First-principles data

| Compound | Symmetry | Case | Method | Largest spin moment on one atom [μB] | Energy relative to the parallel start [meV per Co atom] |
|---|---|---|---|---|---|
| Co2Cu2Pd | C2/m | magnetic ordering: UUD | OFR2 | 1.677 | 152.0 |